{"formula": "Ga4BiSb3S8", "sg": "R-3m", "xc": "PET-OMat-S (machine-learned potential)", "VRH shear modulus G [GPa]": 20.65, "modulus of elasticity (Hill average) [GPa]": 54.74, "C11 [GPa]": 85.40, "C12 [GPa]": 35.01, "C13 [GPa]": 43.20, "C33 [GPa]": 61.05}
{"formula": "Ti3Pd4", "sg": "I4/mmm", "xc": "MEAM (force field)", "remark": "doubtful: the cell is unstable against strain in DFT", "VRH shear modulus G [GPa]": 51.71, "modulus of elasticity (Hill average) [GPa]": 139.9, "C11 [GPa]": 177.8, "C12 [GPa]": 146.8, "C13 [GPa]": 136.1, "C33 [GPa]": 235.0}
{"formula": "WFeIr2", "sg": "I4/mmm", "xc": "PET-OMat-S (machine-learned potential)", "VRH shear modulus G [GPa]": 145.4, "modulus of elasticity (Hill average) [GPa]": 354.4, "C11 [GPa]": 301.9, "C12 [GPa]": 110.2, "C13 [GPa]": 179.5, "C33 [GPa]": 413.3}
{"formula": "In3Al3As2Sb4", "sg": "Cm", "xc": "PBEsol", "VRH shear modulus G [GPa]": 25.11, "modulus of elasticity (Hill average) [GPa]": 64.65, "νH": 0.287, "empirically estimated Vickers hardness [GPa]": 3.791}
{"formula": "Ta3NbCr4B8", "sg": "Cm", "xc": "MACE-MPA-0 (machine-learned potential)", "VRH shear modulus G [GPa]": 175.2, "modulus of elasticity (Hill average) [GPa]": 437.3, "max. Γ phonon freq. (computed cell) [cm-1]": 731.0, "ΔE_mix vs. Amm2 NbCrB2 and Amm2 TaCrB2 [meV/atom]": -0.704, "νH": 0.248, "longitudinal wave speed cL in a polycrystal [km/s]": 7.354}
{"formula": "NbW5CN5", "sg": "Pm", "xc": "PET-MAD-S 1.6 (machine-learned potential)", "VRH shear modulus G [GPa]": 133.3, "modulus of elasticity (Hill average) [GPa]": 349.6, "νH": 0.311, "longitudinal wave speed cL in a polycrystal [km/s]": 5.764, "vt (polycrystal) [km/s]": 3.017, "elastic Debye temperature θD [K]": 461.2}
{"formula": "CrMnFeNi5", "sg": "Immm", "xc": "PET-OMat-S (machine-learned potential)", "VRH shear modulus G [GPa]": 91.04, "modulus of elasticity (Hill average) [GPa]": 233.4, "max. Γ phonon freq. (computed cell) [cm-1]": 290.5, "ΔE_mix vs. I4/mmm CrFe2Ni5 and I4/mmm CrMn2Ni5 [meV/atom]": -2.209, "νH": 0.282, "longitudinal wave speed cL in a polycrystal [km/s]": 5.999}
{"formula": "BaRhPt2Ga4", "sg": "R-3m", "xc": "MACE-MPA-0 (machine-learned potential)", "VRH shear modulus G [GPa]": 33.69, "modulus of elasticity (Hill average) [GPa]": 88.53, "C11 [GPa]": 151.5, "C12 [GPa]": 77.78, "C13 [GPa]": 51.21, "C33 [GPa]": 89.33}